Simulation summary

* a single Ir adatom on Ti(0001): DFT (PBEsol) (remark: the program warned about an electronic state) shortest interatomic distance to Ti at the top of the lowest hopping barrier 2.31 Å, height h at the TS of the most favorable hop, above the top atom of the clean surface 1.64 Å, unsigned Hirshfeld spin moment of the adatom in the transition state for the easiest hop 0.00 Bohr magnetons